Computed values

Calculations on Fe_Pt in Ag3Pt (Pm-3m) (1-in-8 replacement) with HSEsol (remark: doubtful: the run may have ended in a false, metastable or unconverged electronic or spin state) yield a density of states within about 0.4 eV of the Fermi level of 0.288 states/eV per atom and a spin polarisation near the Fermi level of -29.70 %.